First-principles data

DFT-r2SCAN run on CaBiTaO6 (P-31c, trigonal) finished: occupation n_2p per O atom = 5.0, oxygen 2p band centre (filled states only, valence band top at zero) = -1.74 eV